Calculated properties

Within derived from AMSET without the carriers' screening of phonons (r2SCAN's bands fitted to HSE06's, with spin-orbit coupling), and from the phonons' Boltzmann equation (r2SCAN+rVV10), tetragonal MgAs₂P₂ in P4₁2₁2, #92 (temperature: 300) is found to have a peak n-type ZT at 900 K with the lattice thermal conductivity scaled from 300 K of 1.15. monoclinic LaIn₃S₆ in P2₁/m, #11 was studied in derived from AMSET without the carriers' screening of phonons (r2SCAN's bands fitted to HSE06's, with spin-orbit coupling), and from the phonons' Boltzmann equation (r2SCAN), where its peak n-type ZT at 900 K with the lattice thermal conductivity scaled from 300 K equals 0.39. Within derived from AMSET without the carriers' screening of phonons (r2SCAN's bands fitted to HSE06's, with spin-orbit coupling), and from the phonons' Boltzmann equation (r2SCAN+D4), rhombohedral CdSb₂I₂ in R3̄m, #166 (temperature: 300) is found to have a peak n-type ZT at 900 K with the lattice thermal conductivity scaled from 300 K of 1.26. monoclinic Ag₃Au₃Ge₁₀P₁₂ in C2, #5 was studied in derived from AMSET without the carriers' screening of phonons (r2SCAN's bands fitted to HSE06's, with spin-orbit coupling), and from the phonons' Boltzmann equation (r2SCAN+rVV10), where its peak n-type ZT at 900 K with the lattice thermal conductivity scaled from 300 K equals 4.20. tetragonal Ag₂MgSnTe₄ in I4̄, #82 (temperature: 300) was studied in derived from AMSET without the carriers' screening of phonons (r2SCAN's bands fitted to HSE06's, with spin-orbit coupling), and from the phonons' Boltzmann equation (r2SCAN+rVV10), where its peak n-type ZT at 900 K with the lattice thermal conductivity scaled from 300 K equals 1.86. Within derived from AMSET without the carriers' screening of phonons (r2SCAN's bands fitted to HSE06's, with spin-orbit coupling), and from the phonons' Boltzmann equation (r2SCAN+U), Cu2MoO4 in C2/c (temperature: 300) is found to have a peak n-type ZT at 900 K with the lattice thermal conductivity scaled from 300 K of 0.44. Mg3HgSe4 in P-43m was studied in derived from AMSET without the carriers' screening of phonons (r2SCAN's bands fitted to HSE06's, with spin-orbit coupling), and from the phonons' Boltzmann equation (r2SCAN+rVV10), where its peak n-type ZT at 900 K with the lattice thermal conductivity scaled from 300 K equals 0.3. monoclinic Ag₂PdO₃ in C2/m, #12 was studied in derived from AMSET without the carriers' screening of phonons (r2SCAN's bands fitted to HSE06's, with spin-orbit coupling), and from the phonons' Boltzmann equation (r2SCAN), where its peak n-type ZT at 900 K with the lattice thermal conductivity scaled from 300 K equals 1.28. monoclinic AgScTe₂ in C2/m, #12 was studied in derived from AMSET without the carriers' screening of phonons (r2SCAN's bands fitted to HSE06's, with spin-orbit coupling), and from the phonons' Boltzmann equation (r2SCAN), where its peak n-type ZT at 900 K with the lattice thermal conductivity scaled from 300 K equals 1.96. Within derived from AMSET without the carriers' screening of phonons (r2SCAN's bands fitted to HSE06's, with spin-orbit coupling), and from the phonons' Boltzmann equation (r2SCAN+rVV10), rhombohedral PbSnTe₂ in R3̄m, #166 is found to have a peak n-type ZT at 900 K with the lattice thermal conductivity scaled from 300 K of 0.58. Within derived from AMSET without the carriers' screening of phonons (r2SCAN's bands fitted to HSE06's, with spin-orbit coupling), and from the phonons' Boltzmann equation (r2SCAN), CsSn2GeSb3 in Pnma (temperature: 300) is found to have a peak n-type ZT at 900 K with the lattice thermal conductivity scaled from 300 K of 2.25.